{"formula": "monoclinic ZrO2", "case": "Mn(Zr)", "xc": "DFT-HSE06", "nearest-neighbour distance d_NN of Mn (neighbour: O), charge +3 [Å]": 1.80, "manganese displacement from the lattice site in the +3 charge state [Å]": 0.43, "nearest-neighbour distance d_NN of Mn (neighbour: O), charge +1 [Å]": 1.85, "manganese displacement from the lattice site in the +1 charge state [Å]": 0.38, "nearest-neighbour distance d_NN of Mn (neighbour: O), charge 0 [Å]": 1.84, "manganese displacement from the lattice site in the 0 charge state [Å]": 0.30}
{"formula": "Cu2O (copper oxide)", "sg": "Pn-3m", "case": "Mn(Cu)", "xc": "DFT-HSE06", "nearest-neighbour distance d_NN of Mn (neighbour: O), charge +1 [Å]": 1.90, "manganese displacement from the lattice site in the +1 charge state [Å]": 0.00, "nearest-neighbour distance d_NN of Mn (neighbour: O), charge 0 [Å]": 1.89, "manganese displacement from the lattice site in the 0 charge state [Å]": 0.01}
{"formula": "anatase (TiO2)", "case": "Mn(Ti)", "xc": "DD-RSH-CAM", "nearest-neighbour distance d_NN of Mn (neighbour: O), charge 0 [Å]": 1.89, "manganese displacement from the lattice site in the 0 charge state [Å]": 0.00, "nearest-neighbour distance d_NN of Mn (neighbour: O), charge -1 [Å]": 1.90, "manganese displacement from the lattice site in the -1 charge state [Å]": 0.00}
{"formula": "ZnInGaO4 (zinc indium gallium oxide)", "sg": "R3m", "case": "Mn(i)", "xc": "DFT-HSE06", "remark": "this charge state isn't settled", "nearest-neighbour distance d_NN of Mn (neighbour: O), charge +2 [Å]": 2.08}
{"formula": "B-Ta2O5", "case": "Mn(Ta)", "xc": "DFT-r2SCAN", "nearest-neighbour distance d_NN of Mn (neighbour: O), charge +2 [Å]": 1.62, "manganese displacement from the lattice site in the +2 charge state [Å]": 0.07, "nearest-neighbour distance d_NN of Mn (neighbour: O), charge +1 [Å]": 1.75, "manganese displacement from the lattice site in the +1 charge state [Å]": 0.22, "nearest-neighbour distance d_NN of Mn (neighbour: O), charge 0 [Å]": 1.76, "manganese displacement from the lattice site in the 0 charge state [Å]": 0.16}
{"formula": "monoclinic Ga2O3", "case": "Mn(i)", "xc": "DFT-r2SCAN", "nearest-neighbour distance d_NN of Mn (neighbour: O), charge +4 [Å]": 1.83, "nearest-neighbour distance d_NN of Mn (neighbour: O), charge +2 [Å]": 1.88, "nearest-neighbour distance d_NN of Mn (neighbour: O), charge +1 [Å]": 1.90}
{"formula": "rutile SnO2", "sg": "P42/mnm", "case": "interstitial Mn", "xc": "DD-RSH-CAM", "remark": "this charge state isn't settled", "nearest-neighbour distance d_NN of Mn (neighbour: O), charge +5 [Å]": 1.81, "nearest-neighbour distance d_NN of Mn (neighbour: O), charge +4 [Å]": 1.82, "nearest-neighbour distance d_NN of Mn (neighbour: O), charge +3 [Å]": 1.81, "nearest-neighbour distance d_NN of Mn (neighbour: O), charge +2 [Å]": 1.96}
{"formula": "rock-salt MgO", "case": "Mn(Mg)", "xc": "DD-RSH-CAM", "remark": "this charge state isn't settled", "nearest-neighbour distance d_NN of Mn (neighbour: O), charge +3 [Å]": 1.91, "manganese displacement from the lattice site in the +3 charge state [Å]": 0.01, "nearest-neighbour distance d_NN of Mn (neighbour: O), charge +2 [Å]": 1.92, "manganese displacement from the lattice site in the +2 charge state [Å]": 0.00, "nearest-neighbour distance d_NN of Mn (neighbour: O), charge +1 [Å]": 1.93, "manganese displacement from the lattice site in the +1 charge state [Å]": 0.00}
{"formula": "zincite (ZnO)", "case": "Mn(Zn)", "xc": "DFT-r2SCAN", "nearest-neighbour distance d_NN of Mn (neighbour: O), charge 0 [Å]": 2.03, "manganese displacement from the lattice site in the 0 charge state [Å]": 0.01}
{"formula": "corundum (Al2O3)", "case": "Mn(Al)", "xc": "DFT-HSE06", "nearest-neighbour distance d_NN of Mn (neighbour: O), charge +1 [Å]": 1.86, "manganese displacement from the lattice site in the +1 charge state [Å]": 0.06, "nearest-neighbour distance d_NN of Mn (neighbour: O), charge 0 [Å]": 1.89, "manganese displacement from the lattice site in the 0 charge state [Å]": 0.01, "nearest-neighbour distance d_NN of Mn (neighbour: O), charge -1 [Å]": 1.98, "manganese displacement from the lattice site in the -1 charge state [Å]": 0.19}